First-principles data

PBEsol predicts that InPt2Y in Fm-3m, cubic (wavelength: 633, thickness: 10) has a lowest principal plasma energy of 6.49 eV, a second-highest principal plasma energy divided by the highest of 1, a R at 633 nm of 74 %, a Q_LSP (−ε′/ε″) at 633 nm of 1.68, a L* of 77 and an a* of 14.
r2SCAN predicts that Br2ClGaO6 in C2, monoclinic has a formation energy per atom of -0.2 eV per atom.
Experimentally, Bi2S3 (orthorhombic, Pnma) has an electronic permittivity of 10.9. r2SCAN gives bismuth trisulfide in R-3m, rhombohedral an ε∞ of 11.49.
r2SCAN+rVV10 predicts that caesium hydride in Pm-3m, cubic has a DOS effective mass of electrons mde of 1.20 m_0, a smallest principal value of the conduction-band effective mass tensor of 0.54 m_0, an effective electron mass mn* in the direction of largest mass of 0.54 m_0, an energy separation to the next conduction band at the CBM of 0.00 eV, a hole DOS mass of 0.51 m_0 and a mh* along the lightest direction of 0.54 m_0.
HSE06 predicts that K2BaPb in Pmmn has a bandgap calculated with the HSE06 hybrid functional of 0.00 eV.
r2SCAN+rVV10 gives FePRe in Pnma, orthorhombic a width of the energy window where the principal components of Re ε differ in sign of 0.00 eV, a C* of 4, a L* of 81, an a* of -1, a b* component in CIE L*a*b* color space of 4 and a total solar absorptance of a smooth, flat surface of 42 %.
HSE06 predicts that AsBr6Cl3 in R3, rhombohedral has a computed band-gap energy of 3.4 eV.
the Bethe-Salpeter equation (on r2SCAN's bands) gives H4Rb2Zn in Pnma, orthorhombic a singlet–triplet energy gap ΔEST of 275.0 meV, a BSE binding energy of the lowest singlet exciton of 0.962 eV, a splitting between the lowest singlet and the lowest bright exciton of 85 meV and an energy spacing from the lowest singlet exciton (S1) to the first nondark one of 52 meV.